Calculated properties

Q: What does r2SCAN+rVV10 with HSE06 band edges give for a film of Pd3P2S8(0001) on CaF2(111)?
A: The valence offset (film less substrate) is 2.66 eV and the conduction offset (film less substrate) is -4.31 eV.

Task: estimate the r2SCAN+rVV10 result for a film of Hf5Al3N(10-10) on Au(110), lattice match 2.
Answer: work of separation 3.97 J/m², shortest distance across 2.53 Å and contact potential -0.296 eV

Q: What does r2SCAN meta-GGA give for amorphous SiO2/HfO2 with an oxide layer of 75% Ba and 25% Mo (remark: a learned potential made the glass)?
A: The threshold shift is -1.13 V, the added thickness is 3.43 Å and the energy per cation from its crystalline oxide is -1.42 eV.

Q: What does r2SCAN+rVV10 with HSE06 band edges give for F-43m GaSb(111)A on P63/mmc WSe2(0001)?
A: The valence offset (film less substrate) is 1.06 eV and the conduction offset (film less substrate) is 0.255 eV.